DFT results

We ran PBEsol on Sr3Ru2O7 (I4/mmm) (-3% uniaxial strain along [110]) (remark: doubtful) and found that its magnetic moment per atom is 0.1 Bohr magnetons per atom.

We ran rVV10 on the copper nickel selenide Cu<sub>2</sub>NiSe<sub>3</sub> (No. 187) (at 6 GPa) (remark: doubtful) and found that its magnetic moment per atom is 0.1 Bohr magnetons per atom.

When TiVO4 (Pmmm) (-1% biaxial strain in the (001) plane) is calculated with r2SCAN, the magnetic moment per atom is 0.2 Bohr magnetons per atom.

When the iron lead silicide Fe<sub>4</sub>PbSi<sub>3</sub> (No. 146) is calculated with rSCAN, the magnetic moment per atom is 0.8 Bohr magnetons per atom.